Compound  Symmetry  System  Method  Remark  Result
4H-SiC  -  titanium-nitrogen pair (Ti_Si–N_i), 4H polytype, charge 0, spin 1/2, on the quasi-cubic site of Si, about Cs symmetry, nucleus: Ti with 1 N at 1.92 Å and 4 C at 2.01 to 2.06 Å, part of the defect, 1.92 Å from the atom with the most spin  DD-PBE0 on HSE06 geometries  transition-metal guests' couplings missed their lab check  isotropic part of the ⁴⁷Ti hyperfine tensor 3.07 MHz; A_dip(⁴⁷Ti) (A∥ = A_iso + 2A_dip) 0.63 MHz
hafnon (HfSiO4)  -  titanium-vacancy pair (Ti_Hf–V_O), charge -1, spin 1/2, about Cs symmetry, nucleus: Ti with 7 O at 2.11 to 2.27 Å, part of the defect and with the most spin  hybrid DFT (HSE06)  transition-metal guests' couplings missed their lab check; much of the isotropic part may be the PAW potential's error; the orbital term is left out, and may be large  isotropic part of the ⁴⁷Ti hyperfine tensor 46.9 MHz
rutile TiO2  -  magnesium-hydrogen pair (Mg_Ti–H_i), charge 0, spin 1/2, about C1 symmetry, nucleus: Ti with 6 O at 1.84 to 2.09 Å, 2.09 Å from the atom with the most spin  PBEsol on HSE06 geometries  this charge is never the stable one  isotropic part of the ⁴⁷Ti hyperfine tensor 2.29 MHz; A_dip(⁴⁷Ti) (A∥ = A_iso + 2A_dip) -0.11 MHz; ⁴⁷Ti quadrupolar coupling constant -20.1 MHz; local spin population from Voronoi analysis -0.018 electrons
tetragonal SrTiO3  I4/mcm  magnesium-hydrogen pair (Mg_Ti–H_i), charge 0, spin 1/2, about C1 symmetry, nucleus: Ti with 6 O at 1.85 to 2.08 Å, 2.02 Å from the atom with the most spin  r2SCAN on HSE06 geometries  this charge is never the stable one; some of the distortion may be the host's own; in a test radical the isotropic part was over 25% off the all-electron value  isotropic part of the ⁴⁷Ti hyperfine tensor 4.83 MHz; A_dip(⁴⁷Ti) (A∥ = A_iso + 2A_dip) -0.25 MHz
wurtzite AlN  P63mc  Ti on Al's site next to interstitial H, charge -1, spin 1/2, about Cs symmetry, nucleus: Ti with 1 H at 1.73 Å and 4 N at 1.99 to 2.13 Å, part of the defect and with the most spin  hybrid DFT (HSE06)  transition-metal guests' couplings missed their lab check; much of the isotropic part may be the PAW potential's error; the orbital term is left out, and may be large  isotropic part of the ⁴⁷Ti hyperfine tensor 36.6 MHz
B1 MgO  -  scandium-titanium pair (Sc_Mg–Ti_Mg), charge +1, spin 1, about C2v symmetry, nucleus: Ti with 6 O at 2.13 to 2.16 Å, part of the defect and with the most spin  PBEsol on HSE06 geometries  transition-metal guests' couplings missed their lab check; much of the isotropic part may be the PAW potential's error; the orbital term is left out, and may be large  isotropic part of the ⁴⁷Ti hyperfine tensor 26.4 MHz